the elementary step MoOI3* + * → MoI3* + O* on Mo(110) was studied in rev-vdW-DF2 (remark: further bonds break past the saddle), where its Mo-O distance in the transition state (breaking bond) equals 2.69 Å, its magnitude of the transition state's imaginary frequency (rigid slab) equals 20 cm-1, its net Bader charge on the adsorbate in the transition state equals -1.97 e and its zero-point correction to the forward barrier equals -0.01 eV.